L21 AlFe₂Ta
functional: r²SCAN + SOC
spin-orbit split-off energy: 0.069 eV
valence-band spin splitting: 0.00 meV
valence-band spin-splitting coefficient α: 0.00 eV Å
magnitude of the conduction-band spin splitting: 0.00 meV
SOC-induced spin-splitting parameter α (conduction band): 0.00 eV Å

LiTlS2 [I-42d]
functional: r²SCAN + SOC
spin-orbit split-off energy: 0.064 eV
valence-band spin splitting: 0.00 meV
magnitude of the conduction-band spin splitting: 0.00 meV

rhombohedral CaLaSbTe [R3m, No. 160]
functional: r²SCAN + SOC
spin-orbit split-off energy: 0.62 eV
valence-band spin splitting: 0.00 meV
magnitude of the conduction-band spin splitting: 0.00 meV
SOC-induced spin-splitting parameter α (conduction band): 0.22 eV Å

tetragonal GeMgSb₂ [I4̄2d, No. 122]
functional: r²SCAN + SOC
spin-orbit split-off energy: 0.64 eV
valence-band spin splitting: 7 meV
valence-band spin-splitting coefficient α: 0.35 eV Å
magnitude of the conduction-band spin splitting: 0.00 meV
SOC-induced spin-splitting parameter α (conduction band): 0.17 eV Å

cubic Ba₂CaMoO₆ [Fm3̄m, No. 225]
functional: r²SCAN + SOC
spin-orbit split-off energy: 0.018 eV
valence-band spin splitting: 0.00 meV
valence-band spin-splitting coefficient α: 0.00 eV Å
magnitude of the conduction-band spin splitting: 0.00 meV
SOC-induced spin-splitting parameter α (conduction band): 0.00 eV Å

trigonal As₂BaZn₂ [P3̄m1, No. 164]
functional: r²SCAN + SOC
spin-orbit split-off energy: 0.29 eV
valence-band spin splitting: 0.00 meV
valence-band spin-splitting coefficient α: 0.00 eV Å
magnitude of the conduction-band spin splitting: 0.00 meV
SOC-induced spin-splitting parameter α (conduction band): 0.00 eV Å

orthorhombic BaCuLaS₂Se [Cmcm, No. 63]
functional: r²SCAN + SOC
spin-orbit split-off energy: 0.054 eV
valence-band spin splitting: 0.00 meV
valence-band spin-splitting coefficient α: 0.00 eV Å
magnitude of the conduction-band spin splitting: 0.00 meV
SOC-induced spin-splitting parameter α (conduction band): 0.00 eV Å

rhombohedral ordered Rb₀.₅K₀.₅GaH₄ [R3̄, No. 148]
functional: r²SCAN + SOC
spin-orbit split-off energy: 0.069 eV
valence-band spin splitting: 0.00 meV
valence-band spin-splitting coefficient α: 0.00 eV Å
magnitude of the conduction-band spin splitting: 0.00 meV
SOC-induced spin-splitting parameter α (conduction band): 0.00 eV Å